Within r²SCAN, RbVO2 (R-3m) is found to have a net spin moment of 0.00 μB/atom. Within HSE06, SrIr3O6 (C2/m) (remark: the magnetic order is undecided) is found to have a net spin moment of 0.10 μB/atom. RbBaBiTeO6 (F-43m) was studied in r2SCAN+rVV10, where its net spin moment equals 0.00 μB/atom. Dy15AsO24 (P1) was studied in r²SCAN (remark: 4f moments left out), where its net spin moment equals 0.00 μB/atom. Li4NiSn4O12 (I212121) was studied in r²SCAN, where its net spin moment equals 0.00 μB/atom. Li5AlF8 (P63mc) was studied in r²SCAN, where its net spin moment equals 0.00 μB/atom. La3Y2Al3O12 (Ia-3d) was studied in HSE06, where its net spin moment equals 0.00 μB/atom. W8Se11S14 (P-3) was studied in r2SCAN+rVV10, where its net spin moment equals 0.00 μB/atom. Within r²SCAN, Cu3MgGaSnO6 (C2) is found to have a net spin moment of 0.00 μB/atom. Within r²SCAN, La3Cr2N6 (I4/mmm) is found to have a net spin moment of 0.00 μB/atom. PdVTe2 (Pmna) was studied in r2SCAN+rVV10, where its net spin moment equals 0.00 μB/atom. Cs2RbAl2AsSe3 (Pnma) was studied in r2SCAN+rVV10, where its net spin moment equals 0.00 μB/atom. Within r2SCAN+rVV10, Na3ScCl6 (P63/mcm) is found to have a net spin moment of 0.00 μB/atom. Within r2SCAN+rVV10, ordered In2Se1.75S1.25 (Imm2) is found to have a net spin moment of 0.00 μB/atom. Within revTPSS, Pt4Ag4Ga (R-3m) is found to have a net spin moment of 0.00 μB/atom. ZnAlON (R32) was studied in r²SCAN, where its net spin moment equals 0.00 μB/atom. Within r²SCAN, Nb2Mo2Al (R-3m) is found to have a net spin moment of 0.00 μB/atom. Within HSE06, ordered Ga0.5Al1.5O3 (P21/c) is found to have a net spin moment of 0.00 μB/atom. LiMgTeBr (Pca21) was studied in r2SCAN+rVV10, where its net spin moment equals 0.00 μB/atom. NiTi2O6 (P42/mnm) was studied in r²SCAN, where its net spin moment equals 0.00 μB/atom. Within r²SCAN, ThAl2Si2 (P-3m1) is found to have a net spin moment of 0.00 μB/atom. Within r²SCAN, PdHf4As2Te4 (P2/m) is found to have a net spin moment of 0.00 μB/atom. Ba2TiO4 (P21/c) was studied in PBEsol, where its net spin moment equals 0.00 μB/atom. Sc16AuGe11 (P-4) was studied in r²SCAN (remark: the magnetic order is undecided), where its net spin moment equals 0.05 μB/atom. Within r²SCAN, CsSc3O5 (Pmmm) is found to have a net spin moment of 0.00 μB/atom. Within r²SCAN, CsSi25As3 (P3m1) is found to have a net spin moment of 0.00 μB/atom. Within r²SCAN, La2Ni7Al3 (P2/m) is found to have a net spin moment of 0.00 μB/atom. Within r²SCAN, Mg2AlSbO6 (R-3) is found to have a net spin moment of 0.00 μB/atom. Po4O4(SeO3)(TeO3)3 (P1) was studied in r2SCAN+rVV10, where its net spin moment equals 0.00 μB/atom. Sc3Hf2Sn3 (Cmcm) was studied in r²SCAN, where its net spin moment equals 0.00 μB/atom. Zn3Se2S (P3m1) was studied in r2SCAN+rVV10, where its net spin moment equals 0.00 μB/atom. Within r²SCAN, CuMgBeAlS4 (P21/c) is found to have a net spin moment of 0.00 μB/atom.